Computed values

monoclinic Au4Y4Si3Ge [No. 8]
functional: GGA-PBEsol
mean atomic volume: 20 A^3/atom

tetragonal CoMnS2 [No. 115], 2D sheet, 3L
functional: r2SCAN+D3(BJ)
work function Φ: 5.0 eV

GeSiC [Cm], neutral Si vacancy (next to 2 C), 36-atom cell, from the pure elements
functional: r²SCAN
E_f: 2.5 eV

RbNaSe [P4/nmm], neutral O interstitial, 24-atom cell, from the pure elements
functional: WC
remark: doubtful: it includes the strain energy of another functional's geometry
E_f: -0.9 eV

orthorhombic Al8Pt2Rh5Ir [No. 69]
functional: PET-OMat-S (machine-learned potential)
Hill-averaged shear modulus GH: 83.91 GPa
aggregate Young's modulus Y (VRH): 219.6 GPa
maximum zone-centre vibrational frequency of the computational cell: 329.1 cm^-1
mixing enthalpy with respect to Pmmm Rh3PtAl4 and Pmmm Ir3PtAl4: -3.170 meV atom⁻¹
Hill-averaged Poisson ratio: 0.309
polycrystalline longitudinal elastic wave velocity vl: 5.555 km/s

tetragonal Fr2AsOF5 [No. 107], neutral As monovacancy, 36-atom supercell, referenced to the pure elements
functional: GGA-PBEsol
E_f: 10.9 eV

cubic Al2RhRu (1 1 0) surface [No. 225], 10.5 Å thick
functional: HSEsol
remark: doubtful: it includes the strain energy of another functional's geometry
surface energy per unit area: 2.7 J/m²

cubic Au3Lu3Sb4 [No. 220], substitutional Hf impurity at the Lu site, 1/12 substitution
functional: r2SCAN+SOC
remark: doubtful: it includes the strain energy of another functional's geometry
substitution energy: 2.0 eV

tetragonal Al2SSe2 [No. 109], substitutional Sb impurity at the S site, 1/6 substitution
functional: HSE
remark: doubtful
calculated largest gap near EF: 1.490 eV

triclinic CuClI (1 0 0) surface [No. 2], 8.1 Å thick
functional: HISS
calculated band gap: 0.0 eV

RhPt2B [Pmmn], neutral Pt-on-Rh antisite, 32-atom cell
functional: rev-vdW-DF2
electronic density of states near the Fermi level (within about 0.4 eV): 0.675 states/eV per atom

trigonal Sn2Zn2CaBa (11-20) surface [No. 164], 4.7 Å thick
functional: GGA-PBEsol
surface energy per unit area: 0.7 J/m²

Nb2IrPd [P4/mmm], (110) surface, 4.0 Å film
functional: GGA-PBEsol
work function Φ: 4.3 eV

monoclinic Sn2NbTe4Se2 [No. 12]
functional: r2SCAN+D3(BJ)
electronic density of states near the Fermi level (within about 0.4 eV): 0.401 states/eV per atom

orthorhombic Al2Ag3Sr [No. 63], neutral N at an interstitial site, 24-atom supercell, referenced to the pure elements
functional: GGA-PBEsol
E_f: -0.4 eV

rhombohedral MoZr2Ti2C5 [No. 160], substitutional Lu impurity at the Zr site (site 1 of 2), 1/8 substitution
functional: r2SCAN+SOC
electronic density of states near the Fermi level (within about 0.4 eV): 0.229 states/eV per atom